DFT results

Compound & Symmetry & Case & Theory & Remark & Directionally averaged hole effective mass (harmonic mean) [m_e] \\
\hline
Cd$_{3}$ZnTeSSe$_{2}$ & Pm, No. 6 & superlattice period 2 + 2 & PBE & doubtful: the cells may differ in a second way, such as a distortion that only some of them made, so their differences needn't come from the stated change & 0.239 \\
In$_{2}$AlGaP$_{2}$As$_{2}$ & P1, No. 1 & superlattice period 2 + 2 & LDA & - & 0.130 \\
Sr2SeSO6 & P-1 & 2 + 2 superlattice & revPBE+D3(BJ) & - & 2.684 \\
cesium thallium trichloride (CsTlCl$_{3}$) & Fm$\bar{3}$m, No. 225 & - & SCAN & - & 0.588 \\
Mg$_{2}$ZnCdTe$_{4}$ & P$\bar{4}$m2, No. 115 & superlattice period 3 + 3 & PBEsol & - & 0.303 \\
cubic strontium titanate & Pm$\bar{3}$m, No. 221 & - & revPBE & doubtful & 1.148 \\
La$_{2}$Te$_{2}$BrCl & Pmc2$_{1}$, No. 26 & superlattice period 1 + 1 & PBE & - & 0.560 \\
β-cesium chloride & - & - & PBEsol & doubtful & 1.801 \\